formula  symmetry  system  functional  result
zinc antimonide Zn3Sb2  C2/m, #12  -  PBEsol  volume 24 Å³ per atom
Ta2ReS4Se2  P3m1, #156  -  rVV10  net moment 0.0 μB per atom
C14H12CoN2O10  P-1, #2  under 2 GPa  r²SCAN+rVV10  longest distance from Co to its first shell of neighbours 2.088 Å; change in volume -7.671 %
LiGaC4N4  P-43m, #215  -  PET-OMAD-S+D3(BJ) (machine-learned potential)  longitudinal speed of sound in a polycrystal 4.739 km/s; transverse speed of sound in a polycrystal 1.179 km/s; elastic Debye temperature 147.0 K